YZrSe₃ (C2, no. 5) was studied in r2SCAN+rVV10, where its ⟨q_Bader⟩(Y) equals 1.87 e, its ⟨q_Bader⟩(Zr) equals 1.89 e and its ⟨q_Bader⟩(Se) equals -1.25 e.
Fe₂Pd₆Ge (Fmmm, no. 69) was studied in DFT (r2SCAN), where its local magnetic moment on Fe equals 3.43 μ_B.
Within DFT (r2SCAN), HfAgAu₂ (Pmmn, no. 59) is found to have a shear modulus G of 47.3 GPa, a modulus of elasticity of 129 GPa, a Poisson's ratio (μ) of 0.36, a D_calc of 15.7 g/cm^3, a bulk modulus of 154 GPa and an A^U of 0.71.
Within r2SCAN+rVV10, RbNaOsCl₆ (C2, no. 5) is found to have an E_coh with spin-orbit coupling of 3.35 eV per atom.
Co2(PO4)Cl (C2/c) was studied in hybrid DFT (HSE06), where its calculated direct band gap equals 4.54 eV.
hexagonal RbMgF₃ was studied in DFT (r2SCAN), where its mean Rb Bader volume equals 22.1 Å^3, its mean Mg Bader volume equals 4.5 Å^3 and its mean F Bader volume equals 14.3 Å^3.
Within r2SCAN+rVV10, RbCdP (P63/mmc) is found to have a V/N of 29 Å3/atom.
Rb₂Na₂HgAs₂ (R3̄m, no. 166) was studied in r2SCAN+rVV10 shifted to the HSE06 gap, where its ordinary index no at 589 nm (E ⊥ c) equals 2.55 and its refractive index at 589 nm for light polarized along c equals 3.61.
Within r2SCAN+rVV10, C₁₁H₁₈N₂Sn (P1̄, no. 2) is found to have a dNN(H–C) of 1.08 Å, a dNN(N–C) of 1.36 Å, a C–C nearest-neighbor distance of 1.39 Å and a dNN(N–Sn) of 2.06 Å.
Within DFT (r2SCAN), BaWO4 (P21/m) is found to have a Pugh's ratio B/G of 1.50, a longitudinal wave velocity of 3.93 km/s, a shear wave velocity of 2.34 km/s, a mean sound speed of 2.59 km/s, a ΘD of 312 K and a theoretical minimum κL of 0.79 W m⁻¹ K⁻¹.
LiYbO2 (I41/amd) was studied in r2SCAN shifted to the HSE06 gap, where its ordinary index no at 589 nm (E ⊥ c) equals 1.80 and its refractive index at 589 nm for light polarized along c equals 1.78.
Within r2SCAN+U+rVV10, Co(N₂H₅)₂(SO₄)₂ (P1̄, no. 2) is found to have a calculated VBM–CBM gap of 3.7 eV.